DFT results

* LiGaSe2 (I-42d): r2SCAN+rVV10 heat of formation -1.04 eV per atom
* HgSiO<sub>2</sub> (No. 227): DFT-HSE06 heat of formation -1.90 eV per atom
* double perovskite Sr<sub>2</sub>NdBiO<sub>6</sub>: DFT-r2SCAN heat of formation -2.58 eV per atom
* KCuTe (No. 139): DFT-PBE heat of formation -0.48 eV per atom